Calculated properties

Calculations on K₃InNb₂O₈ in P3̄m1 with r²SCAN+D3(BJ)-ATM (remark: without LO-TO splitting) yield a top zone-centre optical mode of 905 cm⁻¹.

With PET-MAD-S 1.6 (machine-learned potential), we obtain for ScZrSi₂As₂ in P4mm (remark: without LO-TO splitting) a top zone-centre optical mode of 272 cm⁻¹.

With PBEsol, we obtain for K2NiF4-type Rb₂MgF₄ in I4/mmm (remark: without LO-TO splitting) a top zone-centre optical mode of 412 cm⁻¹.

With PBEsol, we obtain for Rb2PdBr4 in I4/mmm (remark: without LO-TO splitting) a top zone-centre optical mode of 255 cm⁻¹.

Calculations on K₄H₂ClBr in P2/m (under biaxial strain of -3% in the (001) plane) with PET-OMat-S (machine-learned potential) (remark: without LO-TO splitting) yield a top zone-centre optical mode of 610 cm⁻¹.

With PBEsol, we obtain for LaAuZn₂Sn in Imm2 (remark: without LO-TO splitting) a top zone-centre optical mode of 208 cm⁻¹.

Calculations on LaPt3Al2 in P6/mmm (+6.75% shear strain between [0001] and [11-20]) with HSE06 (remark: without LO-TO splitting) yield a top zone-centre optical mode of 388 cm⁻¹.

With PBEsol, we obtain for CsSn₂F₅ in I4/mmm (remark: without LO-TO splitting) a top zone-centre optical mode of 243 cm⁻¹.